Calculated properties

With HSE06, we obtain for orthorhombic ordered PbS₀.₂₅Se₀.₇₅ (Pmmm, orthorhombic) (remark: doubtful) a harmonic average of the effective mass of holes over crystal directions of 0.127 m0.
Calculations on triclinic Mg₃Zn₂S₄Te (P1, triclinic) with LDA yield a harmonic average of the effective mass of holes over crystal directions of 0.493 m0 and an E_mix (ref. Zn₅S₄Te and Mg₅S₄Te, both I-4) of 23.57 meV/atom.
With PBEsol+D3(BJ), we obtain for tetragonal NaZnAsO₄ (I-4, tetragonal) (remark: doubtful) a harmonic average of the effective mass of holes over crystal directions of 2.997 m0.
Calculations on trigonal BeZn₅S₆ (P3m1, trigonal) with r²SCAN yield a harmonic average of the effective mass of holes over crystal directions of 0.529 m0.
With LDA, we obtain for cubic ordered Ge₀.₁₂₅Si₀.₈₇₅C (F-43m, cubic) a harmonic average of the effective mass of holes over crystal directions of 0.524 m0.
Calculations on rhombohedral B₁₂AsP (R3m, rhombohedral) with MVS (remark: doubtful) yield a harmonic average of the effective mass of holes over crystal directions of 0.630 m0.
Calculations on tetragonal AgMg₂GaS₄ (I-42m, tetragonal) with PBEsol (remark: doubtful) yield a harmonic average of the effective mass of holes over crystal directions of 2.041 m0.
With r²SCAN, we obtain for orthorhombic ordered Mg₀.₅Hg₀.₅Te (Amm2, orthorhombic) a harmonic average of the effective mass of holes over crystal directions of 0.294 m0 and a highest Γ-point phonon frequency of the simulation cell of 261.8 cm⁻¹.
With PBEsol, we obtain for rhombohedral Ge₃Si₁₁ (R3m, rhombohedral) a harmonic average of the effective mass of holes over crystal directions of 0.193 m0, a Voigt–Reuss–Hill shear modulus of 59.72 GPa, a modulus of elasticity (Hill average) of 146.2 GPa, an elastic tensor component C11 of 175.9 GPa and an elastic tensor component C12 of 49.67 GPa.
With WC, we obtain for tetragonal BeCd₂HgTe₄ (I-42m, tetragonal) a harmonic average of the effective mass of holes over crystal directions of 0.146 m0.
Calculations on hexagonal CaCdAsH (P6₃mc, hexagonal) with PBEsol+D3(BJ)-ATM yield a harmonic average of the effective mass of holes over crystal directions of 0.420 m0, a Voigt–Reuss–Hill shear modulus of 37.00 GPa, a modulus of elasticity (Hill average) of 91.01 GPa, an elastic tensor component C11 of 111.0 GPa and an elastic tensor component C12 of 37.86 GPa.
Calculations on Rb3VSe4 (I-43m) with PBEsol yield a harmonic average of the effective mass of holes over crystal directions of 1.073 m0.
With r2SCAN+rVV10, we obtain for triclinic Cs₂Cd₃Zr₂S₈ (P-1, triclinic) a harmonic average of the effective mass of holes over crystal directions of 1.465 m0.
With r²SCAN, we obtain for Zn2ZrO4 (Pbam) a harmonic average of the effective mass of holes over crystal directions of 1.532 m0.
With WC, we obtain for tetragonal Mg₄HgSeTe₄ (I-4, tetragonal) a harmonic average of the effective mass of holes over crystal directions of 0.409 m0.
Calculations on orthorhombic Ca₂HfOS₃ (Immm, orthorhombic) with MS1 yield a harmonic average of the effective mass of holes over crystal directions of 0.591 m0.
With r2SCAN+D3(BJ)+SOC, we obtain for trigonal RbZnScBr₆ (P312, trigonal) a harmonic average of the effective mass of holes over crystal directions of 1.317 m0.
Calculations on CaMg2S3 (P-3m1) with PBEsol yield a harmonic average of the effective mass of holes over crystal directions of 0.507 m0, a Voigt–Reuss–Hill shear modulus of 47.17 GPa, a modulus of elasticity (Hill average) of 116.2 GPa, an elastic tensor component C11 of 132.0 GPa and an elastic tensor component C12 of 41.04 GPa.
Calculations on rhombohedral NaAgCl₆ (R-3, rhombohedral) with M11-L (remark: doubtful: the gap is so narrow that the bands may be inverted) yield a harmonic average of the effective mass of holes over crystal directions of 3.872 m0.
With PBEsol, we obtain for monoclinic Ba₂SrSnSe₃S (Pm, monoclinic) (remark: doubtful) a harmonic average of the effective mass of holes over crystal directions of 0.485 m0.
With LDA, we obtain for monoclinic MgZn₅CdSe₇ (Cm, monoclinic) a harmonic average of the effective mass of holes over crystal directions of 0.312 m0.
With GLLB-SC, we obtain for Mg3PI3 (Pm) (remark: doubtful) a harmonic average of the effective mass of holes over crystal directions of 0.793 m0.
Calculations on monoclinic KMgAuSe₂ (P2/c, monoclinic) with r2SCAN+D3(BJ) (remark: doubtful) yield a harmonic average of the effective mass of holes over crystal directions of 0.894 m0.
Calculations on monoclinic Na₃Li₂InO₄ (C2, monoclinic) with HSE06 (remark: doubtful) yield a harmonic average of the effective mass of holes over crystal directions of 1.584 m0.
With r²SCAN, we obtain for tetragonal Ag₂InAlTe₄ (I-4, tetragonal) a harmonic average of the effective mass of holes over crystal directions of 0.270 m0.
Calculations on YGaN2 (P-4m2) with GLLB-SC yield a harmonic average of the effective mass of holes over crystal directions of 1.599 m0.
With PBEsol, we obtain for tetragonal Ca₄AsSe₂Cl (I4/mmm, tetragonal) (remark: doubtful) a harmonic average of the effective mass of holes over crystal directions of 0.508 m0.
Calculations on Cs3Br2I (P-3m1) with r²SCAN (remark: doubtful) yield a harmonic average of the effective mass of holes over crystal directions of 2.671 m0.
Calculations on trigonal Cs₂Mg₂Si₂O₇ (P-31m, trigonal) with LAK (remark: doubtful) yield a harmonic average of the effective mass of holes over crystal directions of 1.847 m0.
With r²SCAN, we obtain for monoclinic Ge₂SSeTe₂ (C2, monoclinic) a harmonic average of the effective mass of holes over crystal directions of 0.335 m0.
With r2SCAN+D3(BJ), we obtain for RbTaSI4 (C2) (remark: doubtful) a harmonic average of the effective mass of holes over crystal directions of 1.260 m0.
With AM05, we obtain for rhombohedral CsB₂NbO₆ (R-3m, rhombohedral) (remark: doubtful) a harmonic average of the effective mass of holes over crystal directions of 1.902 m0.